DFT results

With r2SCAN+rVV10, we obtain for a surface Zr atom (bonded to 7 O and H; 1.2 Å below the adsorbate-free surface's top heavy atom) beside intact adsorbed SiH2(NHtBu)2 on hydroxylated m-ZrO2(-111) slab with 4.5 bridge-bonded OH per nm² of surface (coverage 0.75 per nm²) (remark: a bond of the surface opens) a shortest bond length Zr-O of 2.10 Å, a longest bond length Zr-O of 2.36 Å and a bond length Zr-H of 2.26 Å.